First-principles data

crystal, theory, distance to the nearest Pd atom (at the easiest hop's saddle) [Å], height above the clean surface's outermost atom (at the easiest hop's saddle) [Å], Bader charge (at the easiest hop's saddle) [e], magnitude of its Hirshfeld spin moment (at the easiest hop's saddle) [μB]
one adsorbed Fe atom on an Pd(100) substrate, PBEsol, 2.26, 1.63, 0.56, 3.60